DFT results

formula & symmetry & functional & CIELAB lightness L* & a* coordinate in CIELAB color space & b* & chroma in the CIE L*a*b* colour space \\
\hline
NiCoV & Cmcm, orthorhombic & r²SCAN & 84 & -1 & 2 & 2 \\
GaPt$_4$Sc$_2$Si$_3$ & P-4m2, tetragonal & r²SCAN & 72 & 4 & 0.00 & 4 \\
Al$_3$Au$_2$La$_2$ & C2/m, monoclinic & r²SCAN & 81 & 0.00 & 3 & 3 \\
NbZr$_5$ & Cmmm, orthorhombic & r²SCAN & 77 & 3 & -1 & 3 \\
OsSc$_6$Te$_2$ & P-62m, hexagonal & r²SCAN & 71 & 12 & 2 & 12 \\
NbSc$_2$N$_3$ & Pnma, orthorhombic & r²SCAN & 75 & 14 & 54 & 56 \\
Rh$_2$V$_3$Nb$_3$ & R32, rhombohedral & r²SCAN & 87 & -2 & 5 & 5 \\
In$_3$CuPt$_2$Sc$_3$ & P-62m, hexagonal & r²SCAN & 80 & -2 & 9 & 9 \\